DFT results

am-InGaZnO4, Ga atom (bonded to 4 O at 1.81 to 1.85 Å), pristine, quenched model 6 by r2SCAN with semicore states (remark: such values missed their lab check; a learned potential made the glass) → ⁷¹Ga quadrupole coupling C_Q (eQV_zz/h) 9.4 MHz